When Al2SeS (R3m) is calculated with PET-MAD-S 1.6+D3(BJ) (machine-learned potential), the formation enthalpy is -0.93 eV atom⁻¹.
When Ba2ZrTiO6 (Pmm2) is calculated with DFT (LDA) (remark: doubtful: it includes the strain energy of another functional's geometry), the formation enthalpy is -3.71 eV atom⁻¹.